DFT results

## HfZrGe2O8 (I-4), +2% biaxial strain in the (001) plane
PBE results
perpendicular strain ε_⊥ along the (001) normal: -1.642 %

## Mo4S3Te5 (Pm), +1.5% biaxial strain in the (001) plane
PET-OMAD-S+D3(BJ) (machine-learned potential) results
strain energy: 5.683 meV per atom
mean in-plane normal stress in the tension-positive convention: 2.848 GPa